Computed values

rev-vdW-DF2 gives solid IrF6 (molecular crystal, space group Pnma, 4 formula units per primitive cell) an average Ir–F bond length of 1.875 Å, a shortest intermolecular d(F···F) of 2.95 Å and a minimum intermolecular Ir–F distance of 3.63 Å.